Calculated properties

formula; space group; system; method; remark; average B–N bond length (3 bonds) for the defect B atom closer to its nearest N [Å]; mean B–N distance over 3 neighbors of the defect B with the longer nearest-N distance [Å]; total magnetic moment (spin contribution) [Bohr magnetons]
wurtzite GaN; P6_3mc; B-B pair (B_{Ga}–B_{Ga}), charge +1, C1 symmetry; r2SCAN meta-GGA; further local modes may be missing; 1.525; 1.630; 1